BaMn(PO₄)ClF (P2₁/c) / r2SCAN+U / Pugh's ductility index (B/G): 1.98 / v_l: 5.71 km s⁻¹ / shear wave velocity: 3.14 km s⁻¹ / average sound velocity: 3.50 km s⁻¹ / T_D: 423 K / minimum lattice thermal conductivity: 1.1 W/mK
SbBO₃ (P-1) / r2SCAN+rVV10 / Pugh's ductility index (B/G): 1.42 / v_l: 3.63 km s⁻¹ / shear wave velocity: 2.19 km s⁻¹ / average sound velocity: 2.42 km s⁻¹ / T_D: 307 K / minimum lattice thermal conductivity: 0.81 W/mK
Hf₅TaN₆ (C2/m) / r2SCAN (remark: metallic, and in good metals electrons carry most of the heat) / Pugh's ductility index (B/G): 1.88 / v_l: 5.95 km s⁻¹ / shear wave velocity: 3.32 km s⁻¹ / average sound velocity: 3.70 km s⁻¹ / T_D: 489 K / minimum lattice thermal conductivity: 1.4 W/mK
SrPd₂GaAl (P4/nmm) / r2SCAN (remark: metallic, and in good metals electrons carry most of the heat) / Pugh's ductility index (B/G): 3.69 / v_l: 4.21 km s⁻¹ / shear wave velocity: 1.88 km s⁻¹ / average sound velocity: 2.12 km s⁻¹ / T_D: 233 K / minimum lattice thermal conductivity: 0.60 W/mK
Y2CoPdO6 (P21/c) / r2SCAN+U / Pugh's ductility index (B/G): 2.70 / v_l: 6.56 km s⁻¹ / shear wave velocity: 3.27 km s⁻¹ / average sound velocity: 3.66 km s⁻¹ / T_D: 484 K / minimum lattice thermal conductivity: 1.4 W/mK
Sr₃GeSe₄ (Pmm2) / r2SCAN+rVV10 / Pugh's ductility index (B/G): 1.73 / v_l: 4.16 km s⁻¹ / shear wave velocity: 2.38 km s⁻¹ / average sound velocity: 2.65 km s⁻¹ / T_D: 256 K / minimum lattice thermal conductivity: 0.53 W/mK
Sr₃CrTi₂O₉ (C2/m) / r2SCAN+U / Pugh's ductility index (B/G): 1.55 / v_l: 8.15 km s⁻¹ / shear wave velocity: 4.80 km s⁻¹ / average sound velocity: 5.32 km s⁻¹ / T_D: 698 K / minimum lattice thermal conductivity: 1.9 W/mK
SrIrSi (P2₁3) / r2SCAN (remark: metallic, and in good metals electrons carry most of the heat) / Pugh's ductility index (B/G): 5.06 / v_l: 3.93 km s⁻¹ / shear wave velocity: 1.55 km s⁻¹ / average sound velocity: 1.76 km s⁻¹ / T_D: 185 K / minimum lattice thermal conductivity: 0.49 W/mK
C₁₂H₈N₄NiO₂ (P2₁/c) / r2SCAN+rVV10 / Pugh's ductility index (B/G): 1.99 / v_l: 5.22 km s⁻¹ / shear wave velocity: 2.86 km s⁻¹ / average sound velocity: 3.19 km s⁻¹ / T_D: 439 K / minimum lattice thermal conductivity: 1.3 W/mK
Sr₄O₃F₂ (C2/m) / r2SCAN / Pugh's ductility index (B/G): 2.13 / v_l: 5.09 km s⁻¹ / shear wave velocity: 2.74 km s⁻¹ / average sound velocity: 3.05 km s⁻¹ / T_D: 341 K / minimum lattice thermal conductivity: 0.83 W/mK
SrCu₂SiS₄ (I-42m) / r2SCAN / Pugh's ductility index (B/G): 2.81 / v_l: 4.96 km s⁻¹ / shear wave velocity: 2.44 km s⁻¹ / average sound velocity: 2.74 km s⁻¹ / T_D: 301 K / minimum lattice thermal conductivity: 0.75 W/mK
EuMn₂As₂ (P-3m1) / r2SCAN / Pugh's ductility index (B/G): 1.38 / v_l: 4.25 km s⁻¹ / shear wave velocity: 2.58 km s⁻¹ / average sound velocity: 2.85 km s⁻¹ / T_D: 302 K / minimum lattice thermal conductivity: 0.66 W/mK
bismuth tellurochloride (P6₃mc) / r2SCAN+rVV10 / Pugh's ductility index (B/G): 1.84 / v_l: 2.55 km s⁻¹ / shear wave velocity: 1.43 km s⁻¹ / average sound velocity: 1.59 km s⁻¹ / T_D: 148 K / minimum lattice thermal conductivity: 0.29 W/mK
BaErCuS₃ (Cmcm) / r2SCAN / Pugh's ductility index (B/G): 1.81 / v_l: 4.32 km s⁻¹ / shear wave velocity: 2.44 km s⁻¹ / average sound velocity: 2.71 km s⁻¹ / T_D: 285 K / minimum lattice thermal conductivity: 0.64 W/mK
BiFeIrO₆ (P-31c) / r2SCAN+U (remark: metallic, and in good metals electrons carry most of the heat) / Pugh's ductility index (B/G): 2.11 / v_l: 5.54 km s⁻¹ / shear wave velocity: 2.99 km s⁻¹ / average sound velocity: 3.33 km s⁻¹ / T_D: 438 K / minimum lattice thermal conductivity: 1.2 W/mK
Co₂ZnSi (Fm-3m) / r2SCAN (remark: metallic, and in good metals electrons carry most of the heat) / Pugh's ductility index (B/G): 2.12 / v_l: 6.56 km s⁻¹ / shear wave velocity: 3.53 km s⁻¹ / average sound velocity: 3.94 km s⁻¹ / T_D: 530 K / minimum lattice thermal conductivity: 1.5 W/mK
Sc₃ZrRh₄ (R-3m) / r2SCAN (remark: metallic, and in good metals electrons carry most of the heat) / Pugh's ductility index (B/G): 5.77 / v_l: 4.92 km s⁻¹ / shear wave velocity: 1.85 km s⁻¹ / average sound velocity: 2.10 km s⁻¹ / T_D: 243 K / minimum lattice thermal conductivity: 0.73 W/mK
Ag₂HgSiTe₄ (I-42m) / r2SCAN+rVV10 / Pugh's ductility index (B/G): 3.47 / v_l: 3.22 km s⁻¹ / shear wave velocity: 1.47 km s⁻¹ / average sound velocity: 1.65 km s⁻¹ / T_D: 157 K / minimum lattice thermal conductivity: 0.35 W/mK
Cr₂RuSe₄ (P-1) / r2SCAN / Pugh's ductility index (B/G): 1.49 / v_l: 3.50 km s⁻¹ / shear wave velocity: 2.09 km s⁻¹ / average sound velocity: 2.31 km s⁻¹ / T_D: 250 K / minimum lattice thermal conductivity: 0.57 W/mK
Hf₄Fe₇Si₆ (Im-3m) / r2SCAN (remark: metallic, and in good metals electrons carry most of the heat) / Pugh's ductility index (B/G): 1.66 / v_l: 5.75 km s⁻¹ / shear wave velocity: 3.32 km s⁻¹ / average sound velocity: 3.69 km s⁻¹ / T_D: 461 K / minimum lattice thermal conductivity: 1.2 W/mK
AgC₅O₃NH₄S (C2) / r2SCAN+rVV10 / Pugh's ductility index (B/G): 3.76 / v_l: 3.84 km s⁻¹ / shear wave velocity: 1.70 km s⁻¹ / average sound velocity: 1.92 km s⁻¹ / T_D: 262 K / minimum lattice thermal conductivity: 0.84 W/mK
Sr₂Pt₄Al₃Ge (P-4m2) / r2SCAN (remark: metallic, and in good metals electrons carry most of the heat) / Pugh's ductility index (B/G): 4.81 / v_l: 3.83 km s⁻¹ / shear wave velocity: 1.54 km s⁻¹ / average sound velocity: 1.75 km s⁻¹ / T_D: 193 K / minimum lattice thermal conductivity: 0.53 W/mK
trifluorophenylboronic acid (P-1) / r2SCAN+rVV10 / Pugh's ductility index (B/G): 1.87 / v_l: 3.66 km s⁻¹ / shear wave velocity: 2.05 km s⁻¹ / average sound velocity: 2.28 km s⁻¹ / T_D: 315 K / minimum lattice thermal conductivity: 0.93 W/mK
cobalt chromate (Cmcm) / r2SCAN+U / Pugh's ductility index (B/G): 1.70 / v_l: 5.89 km s⁻¹ / shear wave velocity: 3.38 km s⁻¹ / average sound velocity: 3.76 km s⁻¹ / T_D: 490 K / minimum lattice thermal conductivity: 1.4 W/mK